When neutral V_Nb (site 2 of 2) in Nb6O (space group C2/m) (in the niobium-rich limit, using a cell of 28 atoms) is calculated with r2SCAN+SOC (remark: doubtful: it includes the strain energy of another functional's geometry), the energy of formation is 3.2 eV.
When Co2HfSi2 (space group I4/mmm) is calculated with LAK, the DOS within ~0.4 eV of EF is 0.425 states/eV per atom.
We ran DFT-HSE06 on neutral V_Ti in TiTaO4 (space group P21/c) (36-atom host supercell) and found that its cell spin magnetic moment is 2 μB.
We ran HISS on I substituting for Se in a sheet of VSe2 (4.17% I) (remark: doubtful) and found that its EA is 5.5 eV.